{"formula": "tetragonal TaVFe", "sg": "No. 125", "xc": "GGA-PBEsol", "density of electronic states g(E) within roughly 0.4 eV on either side of the Fermi level [states/eV per atom]": 1.321}
{"formula": "trigonal LaIrSn", "sg": "No. 157", "xc": "GGA-PBEsol", "density of electronic states g(E) within roughly 0.4 eV on either side of the Fermi level [states/eV per atom]": 0.577}
{"formula": "cubic ScIr₂In", "sg": "No. 225", "xc": "GGA-PBEsol", "remark": "doubtful: the average over energy may be far from the value at the Fermi level itself, and can even change the other way", "density of electronic states g(E) within roughly 0.4 eV on either side of the Fermi level [states/eV per atom]": 0.330}
{"formula": "orthorhombic HfNb₆MoN₈", "sg": "No. 25", "case": "Nb-site Ta (site 3 of 6), 1 in 12", "xc": "HSE06 hybrid DFT", "density of electronic states g(E) within roughly 0.4 eV on either side of the Fermi level [states/eV per atom]": 0.160}
{"formula": "orthorhombic Sc₆Ag₅Cu", "sg": "No. 71", "case": "neutral antisite Ag on the Sc sublattice (next to 7 Ag, 1 Cu and 6 Sc), 24-atom cell", "xc": "r2SCAN meta-GGA", "density of electronic states g(E) within roughly 0.4 eV on either side of the Fermi level [states/eV per atom]": 0.742}
{"formula": "B2 NiMn", "case": "Ni-site Bi, 1 in 16", "xc": "GGA-PBEsol", "density of electronic states g(E) within roughly 0.4 eV on either side of the Fermi level [states/eV per atom]": 0.851, "degree of spin polarisation around EF [%]": -42.58, "total magnetic moment per cell [μB]": 66.13, "maximum atom-resolved spin moment [μB]": 3.415}
{"formula": "Ta4GaC3", "sg": "P63/mmc", "case": "Si substituting for Ga, 25% Si", "xc": "DFT-LDA", "density of electronic states g(E) within roughly 0.4 eV on either side of the Fermi level [states/eV per atom]": 0.321}
{"formula": "IrAl3", "sg": "P63/mmc", "case": "Co substituting for Ir, 12.5% Co", "xc": "r2SCAN meta-GGA", "density of electronic states g(E) within roughly 0.4 eV on either side of the Fermi level [states/eV per atom]": 0.195}
{"formula": "monoclinic UFe₈Al₄", "sg": "No. 12", "xc": "GGA-PBEsol", "remark": "doubtful", "density of electronic states g(E) within roughly 0.4 eV on either side of the Fermi level [states/eV per atom]": 1.115, "degree of spin polarisation around EF [%]": -18.33, "maximum atom-resolved spin moment [μB]": 1.715}
{"formula": "MgIrGe", "sg": "P4/nmm", "case": "Mn substituting for Ir, 1 in 8", "xc": "HSE03", "density of electronic states g(E) within roughly 0.4 eV on either side of the Fermi level [states/eV per atom]": 0.317, "degree of spin polarisation around EF [%]": 1.54, "total magnetic moment per cell [μB]": 3.343, "maximum atom-resolved spin moment [μB]": 3.903}
{"formula": "TiCr2", "sg": "Fd-3m", "case": "V substituting for Cr, 1 in 16", "xc": "r²SCAN+rVV10", "density of electronic states g(E) within roughly 0.4 eV on either side of the Fermi level [states/eV per atom]": 0.618}
{"formula": "hexagonal Ba₃RuN₃", "sg": "No. 176", "xc": "DFT-LDA", "density of electronic states g(E) within roughly 0.4 eV on either side of the Fermi level [states/eV per atom]": 0.726}